DFT results

ordered Sn0.875Ge0.125O2 [Immm] / r2SCAN with spin–orbit coupling / valence-band spin splitting Δ_v 0.00 meV / k-linear spin-splitting coefficient of the valence band 0.00 eV Å / CB spin splitting 0.00 meV / conduction band spin splitting parameter α_c 0.00 eV Å
C9H13CuIN9S3 [P-1] / r2SCAN with spin–orbit coupling / valence-band spin splitting Δ_v 0.00 meV / k-linear spin-splitting coefficient of the valence band 0.00 eV Å / CB spin splitting 0.00 meV / conduction band spin splitting parameter α_c 0.00 eV Å